First-principles data

formula & symmetry & case & method & remark & result \\
\hline
Nb3In & Pm-3n & - & r²SCAN & - & density of states within about 0.2 eV of the Fermi energy 1.481 states/eV per atom \\
Mg2Rh3Pt & R-3m & under 2.5 GPa pressure & r²SCAN & - & density of states within about 0.2 eV of the Fermi energy 0.593 states/eV per atom \\
Pd4InGa5 & Cm & - & SOGGA & - & density of states within about 0.2 eV of the Fermi energy 0.277 states/eV per atom \\
MnFe2Si3 & Cmmm & - & MS-B86bl & - & density of states within about 0.2 eV of the Fermi energy 0.448 states/eV per atom; spin polarization near the Fermi level -45.27 %; largest on-site spin moment 1.869 μB \\
Ba2FePbS6 & P4/mmm & - & BLYP & - & density of states within about 0.2 eV of the Fermi energy 0.781 states/eV per atom; spin polarization near the Fermi level -1.47 %; largest on-site spin moment 2.894 μB \\
U2W & I4/mmm & - & HSE & - & density of states within about 0.2 eV of the Fermi energy 1.486 states/eV per atom; ⟨v_F⟩ 3.217 10⁵ m/s \\
Au5Ag4Sb & P3m1 & under 4 GPa pressure & optB88-vdW & - & density of states within about 0.2 eV of the Fermi energy 0.260 states/eV per atom \\
MoSi4C5 & R3m & +1% biaxial strain in the (0001) plane, other dimensions held & GGA-PBEsol & - & density of states within about 0.2 eV of the Fermi energy 0.134 states/eV per atom; E_strained − E_unstrained 3.754 meV/atom; average in-plane stress (σ_xx + σ_yy)/2 (tensile > 0) 5.571 GPa \\
BaMoBiO6 & P312 & using the BaMoSbO6 cell parameters & LAK & - & density of states within about 0.2 eV of the Fermi energy 0.306 states/eV per atom \\
SrAg2GeSi & I4mm & - & vdW-DF2 & - & density of states within about 0.2 eV of the Fermi energy 0.347 states/eV per atom \\
HfRhIn5 & P4/mmm & - & GGA-PBEsol & - & density of states within about 0.2 eV of the Fermi energy 0.416 states/eV per atom \\
CaZn2As2 & P4/nmm & - & WC+SOC & doubtful & density of states within about 0.2 eV of the Fermi energy 0.260 states/eV per atom \\
Pu2Rh2In & P4/mbm & - & DFT-LDA & - & density of states within about 0.2 eV of the Fermi energy 2.819 states/eV per atom; spin polarization near the Fermi level 80.94 %; largest on-site spin moment 4.570 μB \\
UNiP2 & P4/nmm & - & DFT-LDA & - & density of states within about 0.2 eV of the Fermi energy 1.370 states/eV per atom; spin polarization near the Fermi level 62.55 %; largest on-site spin moment 0.941 μB \\
BaAuAg & C2/m & uniaxially strained by -2.25% along [100], zero transverse strain & GGA-PBEsol & doubtful: the cells may differ in a second way, such as a distortion that only some of them made, so their differences needn't come from the stated change & density of states within about 0.2 eV of the Fermi energy 0.354 states/eV per atom; E_strained − E_unstrained 1.247 meV/atom; stress along the uniaxial loading direction (positive for tension) 0.024 GPa \\
Pt2Co5Ni3 & P3m1 & at 10 GPa & BEEF-vdW & - & density of states within about 0.2 eV of the Fermi energy 1.089 states/eV per atom; spin polarization near the Fermi level -71.28 %; largest on-site spin moment 1.859 μB \\
BAl3N3Sb & P3m1 & - & rev-vdW-DF2 & - & density of states within about 0.2 eV of the Fermi energy 0.208 states/eV per atom \\
NiCu2Al4 & Cmmm & using the IrCu2Al4 cell parameters & MS2 & - & density of states within about 0.2 eV of the Fermi energy 0.201 states/eV per atom \\
La2MnCo3As4 & P-4m2 & - & r²SCAN & doubtful & density of states within about 0.2 eV of the Fermi energy 0.486 states/eV per atom \\
V2CrB6 & P6/mmm & - & GGA-PBEsol & - & density of states within about 0.2 eV of the Fermi energy 0.468 states/eV per atom; spin polarization near the Fermi level 9.01 %; largest on-site spin moment 0.973 μB; spin-orbit-induced magnetic anisotropy energy (positive for an easy axis) -0.003 meV/atom; K_MCA (> 0 for an easy axis) -0.070 MJ/m³; orbital moment m_orb of the most strongly magnetic element -0.007 μB \\
In3P2Sb & I4/mmm & - & r²SCAN & - & density of states within about 0.2 eV of the Fermi energy 0.494 states/eV per atom \\
ZrMo2Se4Te2 & Cm & - & r²SCAN & - & density of states within about 0.2 eV of the Fermi energy 0.468 states/eV per atom \\
Ag2CuSiTe4 & I-42m & - & MS2 & - & density of states within about 0.2 eV of the Fermi energy 0.497 states/eV per atom \\
SrMg5Ge2O & Cm & using the SrMg5Sn2O cell parameters & r²SCAN & - & density of states within about 0.2 eV of the Fermi energy 0.229 states/eV per atom \\
NbWS3Se & R3m & - & GFN1-xTB (tight binding) & - & density of states within about 0.2 eV of the Fermi energy 0.741 states/eV per atom \\
AgSb2PSe2 & I-4m2 & using the AgIn2PSe2 cell parameters & TASK & - & density of states within about 0.2 eV of the Fermi energy 0.270 states/eV per atom \\
UCo5Si3 & P4/mmm & +1.5% biaxial strain in the (001) plane & GGA-PBEsol & - & density of states within about 0.2 eV of the Fermi energy 1.522 states/eV per atom; spin polarization near the Fermi level 32.09 %; largest on-site spin moment 1.359 μB; E_strained − E_unstrained -5.188 meV/atom; average in-plane stress (σ_xx + σ_yy)/2 (tensile > 0) 3.414 GPa \\
LaPtAlO6 & P312 & -3% (10-10) biaxial strain & vdW-DF3-opt1 & - & density of states within about 0.2 eV of the Fermi energy 0.854 states/eV per atom \\
TiMo2Al2 & P4/mbm & -2.4% (110) biaxial strain & GGA-PBEsol & - & density of states within about 0.2 eV of the Fermi energy 0.389 states/eV per atom; E_strained − E_unstrained 21.28 meV/atom; average in-plane stress (σ_xx + σ_yy)/2 (tensile > 0) -9.635 GPa \\
V2Cu3Ni3 & Pmmm & +3.6% strain applied along the [010] axis & TASK & - & density of states within about 0.2 eV of the Fermi energy 0.961 states/eV per atom; spin polarization near the Fermi level 89.92 %; largest on-site spin moment 2.148 μB \\
Y4CNS2 & P2/m & - & MGGAC & - & density of states within about 0.2 eV of the Fermi energy 0.207 states/eV per atom \\
IrNi7 & Fm-3m & - & DFT-LDA & - & density of states within about 0.2 eV of the Fermi energy 1.883 states/eV per atom; spin polarization near the Fermi level -41.55 %; largest on-site spin moment 0.726 μB \\